Computed values

## Mn2FeB2 (P4/mbm), (101) surface, 5.1 Å film
PBEsol+DMFT results
calculated band gap: 0.0 eV

## (010)-oriented orthorhombic BaPtZn3 surface (Cmc21), film thickness 6.0 Å
r2SCAN+SOC results
remark: doubtful: it includes the strain energy of another functional's geometry
surface energy: 0.6 J/m2

## orthorhombic CdSe (cadmium selenide) (Pmmn), (100) surface, film thickness 8.6 Å
hybrid DFT (HSE06) results
electron affinity: 4.1 eV
lab value: CdSe (wurtzite, P63mc): electron affinity = 4.95 eV (300 K)

## tetragonal Ge2C (I41/amd), neutral native Ge interstitial, supercell of 30 atoms
hybrid DFT (HSE06) results
density of states within about 0.4 eV of the Fermi level: 0.077 states/eV per atom

## cubic Hf2Rh (Fd-3m)
DFT (r2SCAN) results
lattice constant a: 12.31 Å
lab value: a = 12.324 Å (Ti2Ni type, X-ray diffraction)

## monoclinic AlInGa10P8As4 (Cm)
DFT (PBEsol) results
formation energy: -0.4 eV/atom

## (111)-oriented cubic Rh6Al2B surface (Fm-3m), film thickness 9.0 Å
DFT (r2SCAN) results
remark: doubtful
density of states within about 0.2 eV of the Fermi level: 0.631 states/eV per atom

## δ-Al3Ni2 (P-3m1), Pt-on-Ni substitution, substituted fraction x = 1/12
hybrid DFT (HSE06) results
density of states within about 0.4 eV of the Fermi level: 0.196 states/eV per atom

## (11-20)-oriented hexagonal KCuTe surface (P63/mmc), film thickness 6.6 Å
DFT (PBEsol) results
electron affinity: 2.4 eV

## hexagonal WMn2 (P63/mmc), Co-on-Mn substitution (site 1 of 2), 12.5% Co substitution
DFT-LDA results
density of states within about 0.4 eV of the Fermi level: 1.104 states/eV per atom

## hexagonal perovskite barium nickelate, Re-on-Ni substitution, substituted fraction x = 1/6
vdW-DF-cx results
remark: doubtful
calculated widest gap near the Fermi level: 0.322 eV

## (11-20)-oriented rhombohedral Mg2Pb2SnS5 surface (R3m), film thickness 7.9 Å
hybrid DFT (HSE06) results
remark: doubtful: the cells may differ in a second way, such as a distortion that only some of them made, so their differences needn't come from the stated change
calculated band gap: 2.5 eV

## tetragonal HfNi2Si2 (I4/mmm), Li-on-Ni substitution, substituted fraction x = 1/10
HISS results
density of states within about 0.4 eV of the Fermi level: 0.297 states/eV per atom

## monoclinic Sc5GeSe2S3 (C2/m)
hybrid DFT (HSE06) results
density of states within about 0.4 eV of the Fermi level: 0.188 states/eV per atom
energy of mixing from Sc5GeSe5 and Sc5GeS5 in the C2/m structure: 12.51 meV/atom

## trigonal W2MoVTe8 (P3m1), neutral vanadium antisite on the W site (site 1 of 2), supercell of 36 atoms
DFT (PBEsol) results
remark: doubtful: the moment doesn't fit the electron count, so bands are partly filled on this k-mesh
net spin moment of the cell: 3.524 μB
largest spin moment on one atom: 1.222 μB

## Ti2SiAsTe2, neutral As antisite on the Ti site in a sheet, 24-atom supercell, referenced to the pure elements
DFT-LDA results
remark: doubtful: it includes the strain energy of another functional's geometry
formation energy: 3.5 eV

## CaZrCu2 (P4/mmm), neutral Cu-on-Zr antisite, 32-atom cell, from the pure elements
DFT (PBEsol) results
formation energy: 0.9 eV

## cubic TaCo2Al (Fm-3m), As-on-Al substitution, substituted fraction x = 1/8
DFT (r2SCAN) results
substitution energy: 1.4 eV

## triclinic Cs2Al2P2O9 (P-1), neutral O monovacancy (site 4 of 5), 45-atom supercell, referenced to the pure elements
DFT (PBEsol) results
formation energy: 4.2 eV

## CdZn3Sn2O8 (R-3m), neutral Sn vacancy, 28-atom cell
DFT (r2SCAN) results
calculated widest gap near the Fermi level: 0.220 eV
calculated gap between filled and empty levels: 0.029 eV

## (001)-oriented monoclinic AuSn2 surface (C2/c), film thickness 10.7 Å
hybrid DFT (HSE06) results
calculated band gap: 0.0 eV
lab value: bulk AuSn2 (Pbca): band gap = 0 eV (a metal, no gap)

## (110)-oriented tetragonal In3Ga2Te5 surface (I4/mmm), film thickness 12.1 Å
DFT (r2SCAN) results
remark: doubtful: the k-mesh, or the interpolation on it, may be too coarse
density of states within about 0.2 eV of the Fermi level: 0.370 states/eV per atom

## cubic Rh3Sn7 (Im-3m)
DFT (r2SCAN) results
lattice constant a: 9.415 Å

## monoclinic MnFe6Co7 (P2/m), Ag-on-Fe substitution (site 1 of 3), 8.33% Ag substitution
DFT (PBEsol) results
lattice constant a: 2.450 Å
lattice constant b: 3.953 Å
lattice constant c: 16.14 Å
mean distance from the doped site to its 8 nearest neighbours: 2.532 Å
change in volume per atom: 1.952 %

## tetragonal InAl4Sb5 (I-4m2), neutral Al antisite on the Sb site (site 3 of 3), supercell of 30 atoms
DFT (PBEsol) results
remark: doubtful
net spin moment of the cell: 0.152 μB
largest spin moment on one atom: 0.024 μB

## tetragonal Ti4FeRh (P4/mmm)
BEEF-vdW results
remark: doubtful: it includes the strain energy of another functional's geometry
formation energy: -0.4 eV/atom

## (100)-oriented monoclinic FePt2Ni8 surface (C2/m), film thickness 6.2 Å
HISS results
remark: doubtful: the cells may be in different spin or electronic states, so their differences needn't come from the stated change
magnetic moment: 1.0 μB/atom

## monoclinic W2ReS4Se2 (Cm), 2D sheet, 1 monolayer
DFT (r2SCAN) results
density of states within about 0.2 eV of the Fermi level: 0.510 states/eV per atom

## Cu2InAlS4 (I-42m), (100) surface, 8.1 Å film
WC results
electron affinity: 4.1 eV

## thortveitite (Sc2Si2O7) (C2/m), Ta substituting for Sc, 1 in 6
DFT-LDA results
remark: doubtful: it includes the strain energy of another functional's geometry
substitution energy: 5.7 eV

## (110)-oriented tetragonal Nb5Cu surface (P4/mmm), film thickness 9.3 Å
GAM results
density of states within about 0.2 eV of the Fermi level: 1.131 states/eV per atom

## tetragonal V3Mo2Rh (P4/mmm), neutral Mo monovacancy, supercell of 24 atoms
DFT (PBEsol) results
density of states within about 0.4 eV of the Fermi level: 1.007 states/eV per atom